Computed values

hybrid DFT (HSE06) run on Fe6Al5Ga3 (space group Pm) (remark: doubtful: the result may owe much to the strain of another method's geometry) finished: DOS within ~0.4 eV of E_F = 0.241 states/eV per atom, spin polarization P close to the Fermi level = -5.71 %